We ran r2SCAN+rVV10 on CH₄ adsorbed on the clean Ag(111) surface (adsorbed as the whole molecule, 0.87 per square nanometre) and found that its d_min(C_ads···Ag_surf), nonbonded is 3.67 Å and its largest change in C-H bond length on adsorption is 0.003 Å.